Calculated properties

HfSiO4 [I41/amd], La on Hf's site next to P on Si's site, charge -1, spin 1/2, about C1 symmetry, nucleus: O with 1 P at 1.61 Å and 2 Hf at 2.18 to 2.30 Å, 1.61 Å from the atom with the most spin | PBEsol on HSE06 geometries (remark: this charge is never the stable one) | Fermi contact hyperfine coupling a_iso of ¹⁷O -36.2 MHz | axial component of the ¹⁷O hyperfine tensor, (A∥ − A_iso)/2 -6.33 MHz | ¹⁷O nuclear quadrupole coupling e²Qq/h -5.37 MHz | local spin population from Voronoi analysis 0.045 electrons